Ga₅Al₂As₃Sb₄ in R3m
functional: vdW-DF-cx
remark: doubtful: it includes the strain energy of another functional's geometry
energy of formation: -0.2 eV per atom